DFT results

Task: estimate the DD-PBE0 on HSE06 geometries result for the B–C complex (BSi–CSi) in 4H-SiC (4H polytype, charge 0, spin 1/2, on the quasi-cubic site of Si and the quasi-cubic site of Si, about C1 symmetry, nucleus: C with 1 C at 1.57 Å and 2 Si at 1.90 to 1.92 Å, with the most spin).
Answer: isotropic ¹³C hyperfine coupling a 85.1 MHz, axial ¹³C hyperfine coupling b (A∥ = a + 2b) 59.4 MHz and net spin on the atom (in its Voronoi cell) 0.647 electrons

Q: What does HSE06-D3(BJ)//r2SCAN+rVV10 give for the reaction O-V(NEtMe)3* → O-VH(NEtMe)2* + MeN=CHMe (β-hydride elimination; following O-H* + V(NEtMe)4 → O-V(NEtMe)3* + HNEtMe; the grafted V is bonded to one O of the surface) on α-cristobalite SiO2(101) with 4.9 single silanols per nm² (1.63 nm² cell) (remark: not checked against measurements)?
A: The activation barrier is 1.96 eV, the reverse barrier (from the adsorbed products) is 0.60 eV and the overall barrier (largest rise from any state to a later one, desorption included) is 2.24 eV.

Q: What does transition-state theory on r2SCAN+rVV10 give for the reaction Si-N + CH3OH → Si-OCH3 + H-N of one molecule with one Si-N bond in SiOCN glass (H atomic fraction 11%, model stoichiometry Si40O40N18C10H14) (local environment of one typical 1.78 Å bond: 1 O, 2 N and 1 C around the attacked Si, 3 Si around the departing N, with angles of 109° and 126° to the bond at the latter) (remark: not checked against measurements; the glass is a bond-switching model; may be several orders of magnitude too high; the attacked bond doesn't fully break; a higher saddle may lie on the way; no tunnelling or back reaction)?
A: The log10 of the rate constant in s⁻¹ (once the molecule is beside the bond, 25 °C) is -25.5 and the log10 of the rate per bond in s⁻¹ (in equilibrium with the gas at 1 bar, 25 °C) is -32.1.

Q: What does HSE06 hybrid DFT give for Pb on Ga's site in beta-Ga2O3 in C2/m (charge 0, spin 1/2, on the Ga site with 6 O at a mean 2.00 Å, about Cs symmetry, nucleus: Ga with 6 O at 1.92 to 2.08 Å, 6.13 Å from the atom with the most spin, mean of 2 alike) (remark: this charge is never the stable one; the isotropic part lacks core polarization)?
A: The principal ⁶⁹Ga hyperfine value (smallest in size) is 10.9 MHz, the principal ⁶⁹Ga hyperfine value (middle in size) is 11.0 MHz and the principal ⁶⁹Ga hyperfine value (largest in size) is 11.5 MHz.

Task: estimate the LAK on r2SCAN geometries result for an O atom (bonded to 3 In and 1 Ga at 1.85 to 2.36 Å) (the higher in coupling of 2 such) in non-crystalline In-Ga oxide of metal composition In:Ga = 2:1 (melt-quench model no. 3, without defects) (remark: such values missed their lab check; a learned potential made the glass; the sign means little, as η is near 1).
Answer: quadrupole coupling C_Q of ¹⁷O 1.55 MHz

Q: What does RPBE on rescaled r2SCAN geometries give for vacancy-trapped boron in Ta in #136 (lowest-energy Ta site, B with 10 Ta neighbours, energy includes creating the vacancy, B sourced from B2H6 with H2 released) (remark: not checked against measurements)?
A: The solution energy (without zero-point energy) is 1.15 eV and the solution energy (with zero-point energy from r2SCAN) is 0.77 eV.

Task: estimate the r2SCAN on HSE06 geometries result for Ga on Al's site next to Zr on Al's site in wurtzite AlN in P63mc (charge 0, spin 1/2, about Cs symmetry, nucleus: N with 3 Al at 1.85 to 1.87 Å and 1 Zr at 2.14 Å, 2.14 Å from the atom with the most spin).
Answer: net spin on the atom (in its Voronoi cell) 0.052 electrons

Task: estimate the r2SCAN on HSE06 geometries result for Si on Hf's site next to interstitial O in HfZrO4 in Pc (polar orthorhombic phase, Hf and Zr in alternate (001) planes, charge +1, spin 1/2, about C1 symmetry, nucleus: Zr with 7 O at 2.03 to 2.31 Å, 2.91 Å from the atom with the most spin) (remark: this charge is never the stable one; the isotropic part is numerically unsure by about 3 MHz; the isotropic part lacks core polarization; in a test radical the isotropic part was over 25% off the all-electron value).
Answer: isotropic ⁹¹Zr hyperfine coupling a -1.62 MHz